Computed values

## orthorhombic Sc$_3$Ir$_2$Ni (Cmmm, #65)
GGA-PBEsol results
theoretical bandgap energy: 0.00 eV

## Ni4ZnCuAl2 (Cmmm)
vdW-DF-cx results
remark: doubtful: it includes the strain energy of another functional's geometry
formation enthalpy: -0.46 eV per atom

## rhombohedral AgCuBr$_6$ (R$\bar{3}$, #148)
TASK results
average DOS within approximately ±0.2 eV of the Fermi level: 0.964 states/eV per atom

## monoclinic Hg$_8$S$_6$TeSe (Pm, #6)
Stillinger-Weber (force field) results
compression modulus: 62 GPa

## TiPtS3Te (P3m1)
rVV10 results
theoretical bandgap energy: 0.00 eV

## rock-salt TaC (Fm$\bar{3}$m, #225)
HISS results
average DOS within approximately ±0.4 eV of the Fermi level: 0.221 states/eV per atom

## triclinic Lu$_2$IClBr$_4$ (P1, #1)
PET-OMat-S+D3(BJ) (machine-learned potential) results
formation enthalpy: -2.15 eV per atom

## monoclinic AsSeCl (P2$_1$/m, #11)
r2SCAN meta-GGA results
remark: doubtful: it includes the strain energy of another functional's geometry
formation enthalpy: -0.39 eV per atom

## Rb2V2BrCl5 (Amm2)
GGA-PBEsol results
remark: not the ground state
shear modulus (VRH average): 7.52 GPa
E$_{VRH}$: 20.12 GPa
Poisson's ratio (Hill): 0.339
polycrystalline P-wave velocity: 2.950 km/s
S-wave velocity of the polycrystalline material: 1.457 km/s
Debye temperature from elastic constants: 166.9 K

## Ge4S3Se (I4/mmm)
PET-MAD-S 1.6 (machine-learned potential) results
cell volume per atom: 20.6 Å³ per atom

## orthorhombic Mn$_2$FePd (Pmm2, #25), P = 4 GPa
r2SCAN+SOC results
remark: doubtful: the cells may be in different spin or electronic states, so their differences needn't come from the stated change
average DOS within approximately ±0.2 eV of the Fermi level: 0.610 states/eV per atom

## SrAs (Immm)
r2SCAN meta-GGA results
a: 4.656 angstrom
unit-cell parameter b: 6.806 angstrom
cell length c: 8.289 angstrom
density: 4.110 g/cm^3
⟨d$_{NN}$⟩: 2.824 angstrom

## orthorhombic BaNiRuGe$_2$ (F222, #22)
vdW-DF3-opt1 results
theoretical bandgap energy: 0.00 eV

## rhombohedral InGaF$_6$ (R$\bar{3}$, #148)
GGA-PBEsol results
shear modulus (VRH average): 30.16 GPa
E$_{VRH}$: 64.83 GPa
maximum zone-centre vibrational frequency of the computational cell: 611.1 cm⁻¹
energy relative to the composition-weighted average of GaF$_3$ and InF$_3$ in their R$\bar{3}$c forms: -4.683 meV per atom
polycrystalline P-wave velocity: 3.748 km/s
S-wave velocity of the polycrystalline material: 2.541 km/s

## tetragonal RbNaTe (P4/nmm, #129)
r2SCAN meta-GGA results
remark: doubtful
direction-averaged hole mass m$_h$ (harmonic mean): 1.090 m₀

## monoclinic Ge$_2$S$_3$Te (Pm, #6), using the Hf$_2$S$_3$Te cell parameters
rVV10 results
theoretical bandgap energy: 0.00 eV